First-principles data

| crystal | space group | system | method | remark | result | expt. |
|---|---|---|---|---|---|---|
| CoSi2 | I4/mmm | Al substituting for Si, under -0.8% of biaxial strain in the (001) plane, 1 in 16 | PBE | doubtful: it includes the strain energy of another functional's geometry | substitution energy 0.06 eV | - |
| (001)-oriented Zn2C surface | P42/mnm, #136 | 8.2 Å thick film | PBEsol | - | calculated energy band gap 0.00 eV | - |
| WMoSe4 | Pmma | sheet, 4 layers | optB88-vdW | - | directionally averaged hole effective mass (harmonic mean) 0.956 m_0 | - |
| (100)-oriented Cs3BrI2 surface | Cmmm, #65 | 12.6 Å thick film | PBE0@PBE | - | electron affinity (EA) 0.84 eV | - |
| gold | - | - | PBE | - | bulk modulus B 145 GPa | bulk modulus 180 GPa (fcc) |
| α-quartz SiO2 | P3221 | (0001) surface, 5.5 Å film | HSE06@PBE | - | ionization energy 9.64 eV | SiO2 (amorphous): ionisation energy 9.4 eV |
| PdAuSn2 | P-3m1, #164 | - | MACE-MPA-0 (machine-learned potential) | - | E_form -0.36 eV atom⁻¹ | - |
| tantalum nitride | - | (10-10)-cut slab, approximately 8 Å thick, with W on the outermost Ta sites | PBEsol | - | mean NN distance 2.059 Å; z_max − z_min of the atomic positions 5.521 Å; substituent–host NN distance in the slab 2.033 Å | - |
| Ta2Nb2Mo2C3 | C2/m | (001) surface, 14.0 Å film | PBE | - | average DOS within approximately ±0.2 eV of the Fermi level 0.510 states/eV per atom | - |
| RuO2 | P42/mnm | F substituting for O, 1 in 16 | RPBE | doubtful: it includes the strain energy of another functional's geometry | substitution energy -0.61 eV | - |
| In2Ga2SSe3 | P3m1, #156 | point defect Cd_Ga (site 2 of 2), 1/8 substitution | LDA | doubtful: it includes the strain energy of another functional's geometry | substitution energy 0.84 eV | - |
| (11-20)-oriented AlBN2 surface | P3m1, #156 | 8.6 Å thick film | HSE06@PBE | - | electron affinity (EA) 2.12 eV | - |